First-principles data

GeSc2SeTe3 in Imm2, -1.6% uniaxial strain along [010] by PET-OMat-S (machine-learned potential) => volume 28.2 Å^3/atom